Calculated properties

crystal & method & remark & log10 of an upper bound on the high-pressure rate constant in s⁻¹ at 200 °C & log10 of an upper bound on the high-pressure rate constant in s⁻¹ at 300 °C & log10 of an upper bound on the high-pressure rate constant in s⁻¹ at 400 °C \\
\hline
gas-phase reaction Ti(NEt2)4 → Ti(NEt2)3 + NEt2 & a collision-limit estimate on ωB97M(2)//PBE0-D3(BJ) & not checked against measurements & -16.0 & -9.6 & -5.1 \\
the gas-phase reaction Si(nPr)(NMe2)3 → Si(NMe2)3 + nPr & a collision-limit estimate on ωB97M(2)//PBE0-D3(BJ) & not checked against measurements & -20.6 & -13.3 & -8.2 \\
gas-phase reaction Ti(tBu)4 → Ti(tBu)3 + tBu & a collision-limit estimate on ωB97M-V//PBE0-D3(BJ) & not checked against measurements & 0.3 & 4.0 & 6.5 \\
gas-phase reaction BCl2(NHiPr) → BCl2 + NHiPr & a collision-limit estimate on ωB97M(2)//PBE0-D3(BJ) & not checked against measurements & -41.5 & -30.7 & -23.1 \\